First-principles data

## ordered Sr0.5Ca0.5ZnF4 (I-4)
DFT (r2SCAN) results
elastic constant C16: 13.6 GPa

## NaCaOF (P4/mmm)
DFT (r2SCAN) results
energy separation between the two highest valence bands: 0.00 eV

## HfPd7 (Fm-3m)
DFT (r2SCAN) results
volume per atom: 15.4 A^3/atom

## Y4Sb2AsTe (P2/m)
r²SCAN+rVV10 results
occupation n_4d per Y atom: 2.0
occupation n_5s per Sb atom: 1.5
occupied Sb 5s band center relative to the Fermi level: -9.69 eV
occupation n_5p per Sb atom: 3.9
occupied Sb 5p band center relative to the Fermi level: -2.77 eV
occupation n_4s per As atom: 1.5